Computed values

DFT (r2SCAN) run on trigonal tungsten diselenide (space group P3̄m1), at 8 GPa (remark: doubtful: it includes the strain energy of another functional's geometry) finished: enthalpy difference with respect to the P6̄m2 structure = 200.4 meV atom⁻¹